Simulation summary

crystal & symmetry & theory & remark & mean atomic volume [Å³ per atom] \\
\hline
AgAl & R-3m & EAM (force field) & doubtful: it relaxed to a cell whose proportions differ from the given one's by over 8% & 17 \\
LiCo3Fe3Si3Ge & R3m & PBE & - & 12 \\
GaAl5P6 & C2/m & GFN1-xTB (tight binding) & - & 18 \\
Zn2Cd2SSeTe2 & Pmm2 & Stillinger-Weber (force field) & - & 27 \\